We ran r²SCAN on tetragonal CuNi₆Fe [P4/mmm] and found that its resistivity times mean free path along worst axis is 8.76 ×10⁻¹⁶ Ω m² and its spin polarisation of current is 62 %.

When orthorhombic Ir₈Ca₃B₆ [Fmmm] is calculated with r²SCAN, the resistivity times mean free path along worst axis is 32.7 ×10⁻¹⁶ Ω m².

We ran r²SCAN on orthorhombic RhMnSi [Pnma] and found that its resistivity times mean free path along worst axis is 28.1 ×10⁻¹⁶ Ω m² and its spin polarisation of current is 52 %.

We ran r²SCAN on HfFeCo2 [R-3m] and found that its resistivity times mean free path along worst axis is 18.2 ×10⁻¹⁶ Ω m² and its spin polarisation of current is 36 %.

When orthorhombic In₅MoHf₆ [Cmmm] is calculated with r²SCAN, the resistivity times mean free path along worst axis is 23.4 ×10⁻¹⁶ Ω m².

When tetragonal Sn₂RhNiSr [P4/nmm] is calculated with r²SCAN, the resistivity times mean free path along worst axis is 28.5 ×10⁻¹⁶ Ω m².

We ran r²SCAN on trigonal Zn₃Mg₂Sc [P3̄m1] and found that its resistivity times mean free path along worst axis is 19.7 ×10⁻¹⁶ Ω m².

We ran r²SCAN on Ag6ZnAl5 [C2/m] and found that its resistivity times mean free path along worst axis is 13.1 ×10⁻¹⁶ Ω m².

When Sc8Ge3Se4S [R-3m] is calculated with r²SCAN, the resistivity times mean free path along worst axis is 25.7 ×10⁻¹⁶ Ω m².

When tetragonal Au₄AgPdMg₂ [P4/mmm] is calculated with r²SCAN, the resistivity times mean free path along worst axis is 11.3 ×10⁻¹⁶ Ω m².

When tetragonal Al₅Mn₂Nb [I4/mmm] is calculated with r²SCAN, the resistivity times mean free path along worst axis is 27.7 ×10⁻¹⁶ Ω m² and the spin polarisation of current is -8 %.

We ran r²SCAN on monoclinic LaSrN₂ [C2/m] and found that its resistivity times mean free path along worst axis is 148 ×10⁻¹⁶ Ω m² and its spin polarisation of current is 100 %.

We ran r²SCAN on Ba5Pt2Au [Cmcm] and found that its resistivity times mean free path along worst axis is 129 ×10⁻¹⁶ Ω m².

We ran r²SCAN on trigonal Pd₂CaBaAs₂ [P3̄m1] and found that its resistivity times mean free path along worst axis is 36.5 ×10⁻¹⁶ Ω m².

When tetragonal InPd₄Ca₅ [P4/mmm] is calculated with r²SCAN, the resistivity times mean free path along worst axis is 19.4 ×10⁻¹⁶ Ω m².

We ran r²SCAN on rhombohedral Mo₆SbS₈ [R3̄] and found that its resistivity times mean free path along worst axis is 67.9 ×10⁻¹⁶ Ω m².